First-principles data

LaCuIrGe2 (I-4m2), (100) surface, 8.3 Å film by r²SCAN -> near-Fermi-level density of states (DOS, window half-width ≈ 0.2 eV) 0.550 states/eV per atom
In₅S₇ (C2/m), selenium incorporated on the sulfur sublattice (site 3 of 4), on 1 of 21 sublattice sites by MS1 -> near-Fermi-level density of states (DOS, window half-width ≈ 0.4 eV) 0.142 states/eV per atom
Ru₄WTi₅(101) (P4/mmm), 9.0 Å thin film by optB88-vdW -> E_vac − EF 3.3 eV
Zr₃As₂, (001)-oriented slab, roughly 10 angstroms thick by HSE -> near-Fermi-level density of states (DOS, window half-width ≈ 0.2 eV) 0.499 states/eV per atom
Al₃RhNb₂ (P6₃/mmc) by HSE -> Voigt–Reuss–Hill shear modulus 100.6 GPa, Young's modulus (Voigt–Reuss–Hill average) 253.8 GPa, single-crystal elastic constant C11 302.3 GPa, single-crystal elastic constant C12 91.82 GPa, single-crystal elastic constant C13 128.8 GPa, single-crystal elastic constant C33 299.1 GPa
CdSiSb₂ (I-42d) by SCAN (remark: doubtful: it includes the strain energy of another functional's geometry) -> enthalpy of formation 0.1 eV/atom
Ru₂CsAs₂ (I4/mmm) by r²SCAN -> enthalpy of formation -0.5 eV/atom
MnIn₃Mg₂S₈ (R-3m), neutral vacancy on the magnesium sublattice, vs. pure elements, 28 atoms/cell by r²SCAN -> formation enthalpy 4.4 eV
Co₅Fe₂Ge (Pbam) by PBEsol+DMFT -> maximum dynamically screened moment of a d shell in the paramagnetic state 2.081 Bohr magnetons, largest instantaneous d-shell magnetic moment 2.485 Bohr magnetons
Cs2InCrCl6 (Fm-3m) by PBEsol+U (remark: not the ground state) -> magnetic moment per atom 0.3 μ_B/atom
CoIr (R3m), ruthenium incorporated on the cobalt sublattice (site 4 of 4), 6.25% Ru substitution by r²SCAN (remark: not the ground state) -> near-Fermi-level density of states (DOS, window half-width ≈ 0.4 eV) 1.040 states/eV per atom, spin polarisation of the electronic states near the Fermi level -31.83 %, largest local magnetic moment (spin contribution) 2.070 Bohr magnetons
AlNiTh(10-10) (P-62m), 18.0 Å thin film by HSE -> calculated VBM–CBM gap 0.0 eV
CuLa₂Si₂ (C2/m) by GGA-PBEsol -> cell volume per atom 22 Å³ per atom
HfZr5Ru4 (P4/mmm) by r2SCAN+SOC -> calculated VBM–CBM gap 0.0 eV
FeNa₂GeS₄ (I-4), neutral vacancy on the germanium sublattice, periodic cell with 32 atoms by r²SCAN -> mean outward NN displacement Δr around the defect 0.104 Å, largest host-atom relaxation distance 0.755 Å
TaNbO5 (P21/m), (010) surface, 5.7 Å film by r²SCAN -> average nearest-neighbor distance ⟨dNN⟩ 1.869 Å, slab thickness between the outermost nuclei 5.149 Å, shortest interatomic distance d_min 1.801 Å
chalcopyrite MgSiP2 (I-42d), Re substituting for Mg, 25% Re by r2SCAN+D3(BJ)-ATM (remark: doubtful) -> M_tot per cell 0.417 Bohr magnetons, largest local magnetic moment (spin contribution) 0.155 Bohr magnetons
high tridymite (silica) by HSE12 -> calculated VBM–CBM gap 7.7 eV [lab value: SiO2 (phase not stated): band gap 9.0 eV (indirect)]
TaW4Mo (P21/m), Zr substituting for Ta, 1 in 4 by rev-vdW-DF2 (remark: doubtful: it includes the strain energy of another functional's geometry) -> substitution energy E_sub 0.5 eV
BaNiSn (P213), (001) surface, 10.3 Å film by r²SCAN -> average nearest-neighbor distance ⟨dNN⟩ 2.624 Å, slab thickness between the outermost nuclei 8.600 Å, shortest interatomic distance d_min 2.419 Å
RbFr₄Br₅(010) (Immm), 14.5 Å thin film by HSE -> calculated minimum direct band gap 4.949 eV
Al₃AgNi₂(110) (P4/mmm), 6.1 Å thin film by GGA-PBEsol -> surface energy γ 1.5 J/m2
Nb5WC2N4 (Imm2) by r2SCAN+SOC -> near-Fermi-level density of states (DOS, window half-width ≈ 0.4 eV) 0.312 states/eV per atom
Al₃NiTa₂ (R-3m), lead incorporated on the aluminum sublattice, on 1 of 12 sublattice sites by optB88-vdW -> near-Fermi-level density of states (DOS, window half-width ≈ 0.4 eV) 0.501 states/eV per atom